Computed values

Within r2SCAN+D4, Pt₇Te₆ in R3̄m, No. 166 is found to have a shear modulus of 25 GPa and a Young's modulus of 66 GPa.